DFT results

[r2SCAN] two-layer pseudowollastonite (CaSiO3) (space group C2/c), Fe substituting for Si (site 1 of 2), 1 in 6 (remark: doubtful): calculated max. energy gap near E_F = 1.568 eV